We ran LDA on an atomically thin sheet of ZnTe (zinc telluride) [R-3m] (N = 2 layers) and found that its conduction band minimum below the vacuum level is 3.85 eV. In experiments on ZnTe (zincblende, F-43m), the electron affinity is 3.53 eV (300 K).